Formula  Case  Theory  Energy difference ΔE with respect to the R3m phase [meV/atom]
6H-carborundum  started as P63mc  r2SCAN meta-GGA  -0.84